DFT results

Task: estimate the r2SCAN+U result for Cu2ScCrO4 (P-3m1, No. 164) (600 K).
Answer: lattice thermal conductivity (a) 12 W/(m K), lattice thermal conductivity (b) 12 W/(m K) and lattice thermal conductivity (c) 18 W/(m K)